{"compound": "gallium selenide (0001) [P-6m2]/cubic strontium titanate (100) heterointerface", "method": "r2SCAN+rVV10 with HSE06 band edges", "VBO (GaSe − SrTiO3) [eV]": 1.55, "CBO (GaSe − SrTiO3) [eV]": -0.00469}
{"compound": "cubic gallium antimonide (110)/cubic lithium fluoride (100) heterointerface, coincidence cell 2", "method": "r2SCAN+rVV10 with HSE06 band edges", "VBO (GaSb − LiF) [eV]": 4.87, "CBO (GaSb − LiF) [eV]": -6.36}
{"compound": "hexagonal molybdenum disulfide (0001)/cubic rubidium iodide (100) heterointerface", "method": "r2SCAN+rVV10 with HSE06 band edges", "VBO (MoS2 − RbI) [eV]": 0.277, "CBO (MoS2 − RbI) [eV]": -2.88}
{"compound": "tetragonal cadmium diarsenide (100)/hexagonal tungsten disulfide (0001) heterointerface", "method": "r2SCAN+rVV10 with HSE06 band edges", "VBO (CdAs2 − WS2) [eV]": 1.01, "CBO (CdAs2 − WS2) [eV]": 0.415}
{"compound": "cubic copper(I) iodide (110)/cubic lanthanum aluminate (110) heterointerface", "method": "r2SCAN+rVV10 with HSE06 band edges", "VBO (CuI − LaAlO3) [eV]": 2.17, "CBO (CuI − LaAlO3) [eV]": -0.139}
{"compound": "cubic SrN2O6 (111)/orthorhombic Zn2PN3 (100) heterointerface", "method": "r2SCAN+rVV10 with HSE06 band edges", "VBO (SrN2O6 − Zn2PN3) [eV]": -4.09, "CBO (SrN2O6 − Zn2PN3) [eV]": -2.52}
{"compound": "tetragonal Th2N2Te (101)/cubic germanium (111) heterointerface", "method": "r2SCAN+rVV10 with HSE06 band edges", "VBO (Th2N2Te − Ge) [eV]": -0.301, "CBO (Th2N2Te − Ge) [eV]": 1.07}
{"compound": "I4mm BaSrTi2O6(110) [perovskite (100)] on Fd-3m Ge(100)", "method": "r2SCAN+rVV10 with HSE06 band edges", "VBO (BaSrTi2O6 − Ge) [eV]": -3.11, "CBO (BaSrTi2O6 − Ge) [eV]": -0.477}
{"compound": "cubic silicon (100)/orthorhombic antimony trisulfide (100) heterointerface", "method": "r2SCAN+rVV10 with HSE06 band edges", "VBO (Si − Sb2S3) [eV]": 0.773, "CBO (Si − Sb2S3) [eV]": 0.104}
{"compound": "monoclinic PbTi3O7 (001)/hexagonal molybdenum disulfide (0001) heterointerface", "method": "r2SCAN+rVV10 with HSE06 band edges", "VBO (PbTi3O7 − MoS2) [eV]": -0.627, "CBO (PbTi3O7 − MoS2) [eV]": 1.21}
{"compound": "cubic gallium phosphide (111)B/rhombohedral Bi2Te2Se (0001) heterointerface, coincidence cell 2", "method": "r2SCAN+rVV10 with HSE06 band edges", "VBO (GaP − Bi2Te2Se) [eV]": 0.821, "CBO (GaP − Bi2Te2Se) [eV]": 2.74}
{"compound": "F-43m CdS(110) on P4/nmm LaCuOSe(102)", "method": "r2SCAN+rVV10 with HSE06 band edges", "VBO (CdS − LaCuOSe) [eV]": -1.25, "CBO (CdS − LaCuOSe) [eV]": -1.76}